First-principles data

Calculations on trigonal Hf<sub>2</sub>CN<sub>4</sub> [#164] (+3% (0001) biaxial strain, out-of-plane dimension fixed) with DFT (r2SCAN) yield a computed energy gap of 2.6 eV.